We ran HSE06 on Rh on Al's site in α-Al2O3 in R-3c (charge -3, spin 1/2, about C1 symmetry, nucleus: O with 3 Al at 1.78 to 1.88 Å, 2.56 Å from the atom with the most spin) (remark: this charge is never the stable one) and found that its principal ¹⁷O hyperfine value (smallest in size) is -13.8 MHz, its principal ¹⁷O hyperfine value (middle in size) is -13.9 MHz, its principal ¹⁷O hyperfine value (largest in size) is -23.7 MHz and its core-polarization part of the isotropic ¹⁷O hyperfine coupling is 2.12 MHz. We ran HISS on near-interface N_O in an a-HfO2/a-InGa3Zn2O8 stack (1.5 Å into the amorphous InGa3Zn2O8 from interface 1, at a site bonded to 2 Ga + 1 Hf) (remark: one site in one model; a metastable level in HSE06; the same calculation in HSE06 missed its lab check) and found that its transition level above valence band of amorphous InGa3Zn2O8 (0/-1) is 2.73 eV. When the aqueous Ga(NH2)2(NH3)-NHGa(NH2)2(NH3) + HF + H3O⁺ reaction (Ga–N cleavage, GaN cluster model) (3 further explicit waters, etchant at 1 mol/L, its parts already together, a path on which the metal first binds the new group) is calculated with r2SCAN-D4/SMD//B3LYP-D4 (remark: this method missed its lab check; includes the metal's uptake of water; the metal may hold too few waters; forms with a further bridge, which can be much lower, were left out), the Gibbs energy of the reactant complex relative to the separated reactants (25 °C) is -324.0 kJ/mol, the Gibbs energy of the first transition state relative to the separated reactants (Ga-F forms, 25 °C) is -293.6 kJ/mol, the Gibbs energy of the intermediate relative to the separated reactants (with the bond whole and a new group other than water on the metal, 25 °C) is -342.2 kJ/mol, the Gibbs energy of the second transition state relative to the separated reactants (Ga-N breaks, 25 °C) is -274.1 kJ/mol and the Gibbs energy of the product complex relative to the separated reactants (25 °C) is -352.4 kJ/mol. We ran PBEsol on random substitution of iridium by arsenic in iridium in Fm-3m (12.0 per 100 lattice sites) and found that its density of states at the Fermi level is 0.94 states/(eV atom). We ran RPBE on Mn at the Ir(111)/α-Al2O3(0001) coincidence interface with Al-terminated α-Al2O3 (one solute atom per 0.77 nm², matched at 3:1 surface cells, rotated by 30°, Al2O3 strained by -1.1% and -1.1%) (remark: not checked against measurements; an idealized interface, with no sites tried inside the Al2O3; the cell's two interfaces act on each other across the thin layer) and found that its segregation energy from a substitutional site in bulk Ir (negative if bound) (most stable site) is -0.35 eV. When an O atom (neighbours Ga at 1.89 Å (which has 4 O), Ga at 1.91 Å (4 O), Zn at 1.95 Å (4 O); 2.12 Å from the defect) at an O vacancy (charge +2; the missing O was bonded to 2 In and 1 Ga; nearest metals Ga at 2.0 Å, In at 2.4 Å, Zn at 2.8 Å, Ga at 2.8 Å and In at 2.8 Å) in amorphous InGaZnO4 of low density (4.75 g/cm³) (1 eV broadening, energy scale calibrated to ZnO's measured peak) is calculated with r2SCAN with half a core hole (remark: not checked against measurements; a learned potential made the glass; includes a lasting rearrangement of the glass), the peak cross-section of the O K-edge absorption (1st of 3 peaks) is 1.16 Mb, the peak cross-section of the O K-edge absorption (2nd of 3 peaks) is 1.14 Mb and the peak cross-section of the O K-edge absorption (3rd of 3 peaks) is 0.60 Mb. When the reaction Ga* + 3 F* + CO(g) → Ga vacancy + GaF3(CO)(g) at a top Ga atom (originally bonded to 5 F) on GaF3(01-12) at its fivefold site (2.01 nm² cell) is calculated with r2SCAN+rVV10 (remark: not checked against measurements), the overall reaction energy per atom removed is 4.14 eV. When gaseous Mo(CO)4(NMe3) (name: tetracarbonyl(trimethylamine)molybdenum) is calculated with binary-encounter-Bethe (BEB) theory on G0W0 levels//ωB97X-D3(BJ) (remark: not checked against measurements), the electron-impact ionization rate coefficient (Maxwellian electrons, kT = 2 eV) is 1.7e-15 m³/s, the electron-impact ionization rate coefficient (Maxwellian electrons, kT = 3 eV) is 9.1e-15 m³/s, the electron-impact ionization rate coefficient (Maxwellian electrons, kT = 5 eV) is 4.5e-14 m³/s and the electron-impact ionization rate coefficient (Maxwellian electrons, kT = 10 eV) is 2.1e-13 m³/s.